First-principles data

Compound	Symmetry	Method	Result
Na₃POS₃	Cmc2₁, orthorhombic	r2SCAN	conduction-band effective mass 0.63 m_0
AgZn₂WO₆	P2₁/c, monoclinic	r2SCAN	average volume of silver atoms by Bader partitioning 14.9 Å^3; average volume of zinc atoms by Bader partitioning 9.6 Å^3; average volume of tungsten atoms by Bader partitioning 8.6 Å^3; average volume of oxygen atoms by Bader partitioning 11.8 Å^3
TlIr2F11	Ibam	r2SCAN	cell volume per atom 17.8 Å3/atom
ordered Zr₀.₅Ti₀.₅Nb	P4mm, tetragonal	r2SCAN	net spin moment 0.00 μB/atom
BaSr₂TiO₅	Immm, orthorhombic	r2SCAN	heat of formation -3.21 eV per atom
Pd5Zn2Al	Pbam	r2SCAN	mean imaginary part of the interband dielectric function from 800 to 2500 nm 46
In₃Ga₄Ge₂	P6̄2m, hexagonal	r2SCAN	spectral width of the indefinite-permittivity range 0.00 eV; mean imaginary part of the interband dielectric function from 800 to 2500 nm 95
Y₂AuSi₃	Fmmm, orthorhombic	r2SCAN	mean imaginary part of the interband dielectric function from 800 to 2500 nm 22
Ag3GeF6	Pnnm	r2SCAN	elastic stiffness C44 7.5 GPa; elastic stiffness C55 23.4 GPa; elastic stiffness C66 3.7 GPa
K3Pm2TmTe6	C2/m	r2SCAN+rVV10 shifted to the HSE06 gap	RI (long-wavelength limit) 2.50; optical permittivity ε_opt 6.27; n at 589 nm 2.82; long-wavelength refractive-index anisotropy 0.183; Δn(589 nm) 0.336; direct absorption edge (α = 1 μm⁻¹) 2.77 eV
LiScP₂O₇	P2₁, monoclinic	r2SCAN with spin–orbit coupling	valence-band spin splitting 7 meV; conduction-electron spin splitting 0.00 meV
Cs3CaV2O8	C2/m	r2SCAN	Ca-site V_zz 0.53 ×10²¹ V/m²; EFG asymmetry parameter η at the Ca site 0.38; modulus of the calcium nuclear quadrupole coupling e²Qq/h 0.523 MHz; highest zero-field quadrupole resonance frequency of the Ca nuclei 0.110 MHz; V-site V_zz -0.82 ×10²¹ V/m²; EFG asymmetry parameter η at the V site 0.44